First-principles data

formula & system & functional & remark & result \\
\hline
amorphous In-Ga-Zn oxide (In:Ga:Zn = 3:2:1) & O atom (bonded to 3 In and 1 Zn; 3.99 Å from the defect) at an O vacancy (charge 0; the missing O was bonded to 4 In; nearest metals In at 1.7 Å, In at 2.1 Å, In at 2.1 Å, In at 2.3 Å and Ga at 3.3 Å) & HSE06 on r2SCAN geometries & such values missed their lab check; a learned potential made the glass & NQCC C_Q for ¹⁷O 2.97 MHz \\
amorphous InGaZnO_x (In/Ga/Zn molar ratio 2/1/3) & Zn atom (bonded to 4 O; 3.60 Å from the defect) at an O vacancy (charge +2; the missing O was bonded to 1 Ga and 3 Zn; nearest metals Zn at 2.2 Å, Ga at 2.2 Å, Zn at 2.2 Å, Zn at 2.6 Å and Ga at 3.2 Å) & HSE06 on r2SCAN geometries & such values missed their lab check; a learned potential made the glass; includes a lasting rearrangement of the glass & electric quadrupole interaction constant C_Q(⁶⁷Zn) 17.4 MHz \\
gas-phase dissociative ionization e⁻ + Si(OMe)3(acac) → Si(OMe)3 + acac⁺ (rearranged) + 2 e⁻ & acac: acetylacetonato & B2GP-PLYP-D3(BJ)//ωB97X-D3(BJ) & not checked against measurements & thermochemical threshold E_th(0 K) 12.76 eV \\
amorphous In-Ga-Zn oxide (In:Ga:Zn = 1:4:1) & O atom (bonded to 3 Ga at 1.88 to 2.00 Å), defect-free, quenched sample 4 & HSE06 on r2SCAN geometries & such values missed their lab check; a learned potential made the glass; the sign means little, as η is near 1 & NQCC C_Q for ¹⁷O 3.37 MHz \\
a regular Ge-Ge bond with added 2 H near the interface of nitrided GeO2 on Ge(001) & 1.1 Å into the Ge from interface 2 & HSE & one site in one model; a metastable level; the passivant doesn't stay bonded at the defect; its depth differs with its charge; this method missed its lab check & (+2/+1) charge transition level above the Ge VBM 0.63 eV \\
a shorted capacitor of wurtzite AlN (0001) between Ru(0001) electrodes & 8 cation planes thick, hcp Ru strained to fit the film, abrupt single-domain model, with 2/3 N added for each outermost cation at its top interface, at the bottom electrode & LDA on r2SCAN+rVV10 geometries & the same calculation in r2SCAN+rVV10 missed its lab check; includes any change in the interface's bonding & electron barrier change ΔΦ_n upon polarization switching (away from the electrode minus toward it) -0.05 eV \\
amorphous indium-zinc oxide (1:5 In:Zn) & O atom (bonded to 4 Zn; 3.05 Å from the defect) at an O vacancy (charge +2; the missing O was bonded to 4 Zn; nearest metals Zn at 2.2 Å, Zn at 2.2 Å, Zn at 2.3 Å, Zn at 2.6 Å and In at 2.9 Å) & HSE06 on r2SCAN geometries & such values missed their lab check; a learned potential made the glass & NQCC C_Q for ¹⁷O 4.49 MHz \\
amorphous InGaZnO_x (In/Ga/Zn molar ratio 5/1/6) & Zn atom (bonded to 4 O; 3.97 Å from the defect) at interstitial H (charge -1; as a hydroxyl; nearest metals Zn at 2.3 Å, Zn at 2.4 Å, Zn at 2.5 Å, In at 2.9 Å and Zn at 2.9 Å) & LAK on r2SCAN geometries & such values missed their lab check; a learned potential made the glass; it may ionize in a larger cell; metals trap two of the electrons, and in HSE06 such forms are almost never as stable as charge +1; includes a lasting rearrangement of the glass & electric quadrupole interaction constant C_Q(⁶⁷Zn) 19.6 MHz \\
bare Ru(0001) & C atom (bonded to H and 2 C, and to Ru of the surface; C-C 1.44 to 1.45 Å, C-surface Ru 2.42 Å) of intact adsorbed Mo(C6H6)2, coverage 0.99 per nm² & r2SCAN ΔSCF on r2SCAN+rVV10 geometries & its lab check passed, but had no case like this; partly dissociated, with a bond stretched by over 18%; at best metastable, as a reacted form is lower & E_B(C 1s) (E_F = 0, calibrated to one experimental line) 284.51 eV \\
Ce-substituted α-Ga2O3 (R-3c) ([Ce] = 1.3×10²¹ cm⁻³, 3.12% of Ga sites) & periodic neutral impurities, r2SCAN lattice of the undoped host & r²SCAN & not checked against measurements; dopant states pin the Fermi level, so the carrier count is an estimate & Δ(E_F − E_CBM) on switching on spin-orbit coupling for the pristine host in the rigid-band approximation (RBA) at the same n-type carrier density 0.000 eV \\
single layer of NbOI2-type TiOF2 & optimized from a polar starting geometry & HSE06 on r2SCAN+rVV10 geometries & not checked against measurements; the polar form is unstable; another form is lower than the polar one & 2D in-plane polarisation 235 pC/m; cation effective charge over the full polar displacement 9.1 e \\
the reaction AlCl3* → AlCl2* + Cl* on Al-terminated θ-CuAl2(001) precovered with 2.2 acac per nm² & 1.83 nm² cell, acac: acetylacetonate & r2SCAN+rVV10//rev-vdW-DF2 & the same calculation in rev-vdW-DF2 missed its lab check on clean surfaces' barriers; the surface itself rearranges; the layer rearranges into a lower form than its reference; the saddle has no imaginary mode on a rigid slab; counts from the reactant's rearranged layer; the top may be too high, as its layer is in a higher form than the reactant's & forward activation barrier from the adsorbed reactant 0.33 eV \\